1. In2TeS, neutral In vacancy (next to 1 In and 3 Te) in a sheet, 36-atom cell: rev-vdW-DF2 (remark: doubtful) WF 5.77 eV